Simulation summary

Formula & Space group & Case & Functional & Remark & Result \\
\hline
Sn6SiGe3 & Imm2 & - & HSE06 & - & ΔH$_{f}$ 0.10 eV atom⁻¹ \\
Sc$_{5}$CN$_{4}$ (001) surface & I4/m, tetragonal & 6.7 Å film & TM & - & calculated VBM–CBM gap 0.00 eV \\
MnTeMoO$_{6}$ & P2$_{1}$2$_{1}$2, orthorhombic & 2D form, 2 layers & HSE03 & not the ground state & VBM depth below vacuum 7.34 eV \\
AlY$_{3}$N & Pm$\bar{3}$m, cubic & substitutional Si impurity at the Al site ($\mathrm{Si_{Al}}$), 1 in 8 & MACE-MPA-0 (machine-learned potential) & - & ΔE$_{sub}$ 0.07 eV \\
CdZnSe2 & I-42d & neutral Zn-on-Cd antisite, 32-atom cell & HSE06 & - & average outward displacement of the defect's nearest neighbors -0.137 Å; largest host-atom relaxation distance 0.139 Å \\
Cu2HgGeTe2S2 & Fmm2 & - & WC & - & calculated VBM–CBM gap 0.00 eV \\
Zn$_{2}$MoTi$_{2}$Zr & Cmmm, orthorhombic & - & r2SCAN & - & speed of sound (shear waves, polycrystal) 2.557 km/s; Debye temperature (elastic) 335.3 K \\
SrRbSb & P4/nmm, tetragonal & - & PET-OMat-S+D3(BJ) (machine-learned potential) & without LO-TO splitting & highest-frequency Γ mode without LO–TO splitting 140 cm⁻¹ \\
Pd$_{2}$ZrBaSb$_{2}$ (10$\bar{1}$0) surface & P$\bar{3}$m1, trigonal & 11.8 Å film & PBEsol & - & surface formation energy 1.13 J m-2 \\
Ga3Al4BN8 & Cm & Pb substituting for Ga (site 2 of 2), 1 in 12 & HSE06 & - & cell parameter a 9.969 Å; cell length b 6.170 Å; length of lattice vector c 7.289 Å; ⟨d⟩ from the doped site to its 4 NNs 2.202 Å; ΔV$_{atom}$/V$_{atom}$ 1.802 % \\
Ta3VW2 & P4/mmm & (110) surface, 4.5 Å film & r2SCAN & - & density of electronic states g(E) within roughly 0.2 eV on either side of the Fermi level 1.213 states/eV per atom \\
ScBr2I & C2/m & sheet, 1 layer & r2SCAN+D3(BJ) & - & electron affinity 4.10 eV \\
NiPdCaP$_{2}$ (100) surface & I$\bar{4}$m2, tetragonal & 6.0 Å film & MS-B86bl & - & density of electronic states g(E) within roughly 0.2 eV on either side of the Fermi level 0.412 states/eV per atom \\
NiMoTiHf & F$\bar{4}$3m, cubic & - & PBEsol & - & elastic stiffness constant C$_{44}$ 73.35 GPa; Poisson's ratio (Hill) 0.308; speed of sound (longitudinal, polycrystalline) 5.194 km/s; speed of sound (shear waves, polycrystal) 2.738 km/s; Debye temperature (elastic) 367.1 K \\
beta-AuTi$_{3}$ & - & - & HSE12 & - & density of electronic states g(E) within roughly 0.4 eV on either side of the Fermi level 0.580 states/eV per atom \\
RhFeBaAs$_{2}$ & I$\bar{4}$m2, tetragonal & neutral Fe-site vacancy ($\mathrm{V_{Fe}}$), 25-atom cell & r2SCAN & - & density of electronic states g(E) within roughly 0.4 eV on either side of the Fermi level 0.548 states/eV per atom \\